Computed values

cubic Y3KF10 | r²SCAN0 | total magnetic moment per atom 0.00 Bohr magnetons per atom
O'3-sodium nickel dioxide in C2/m, No. 12 | HSE | total magnetic moment per atom 0.00 Bohr magnetons per atom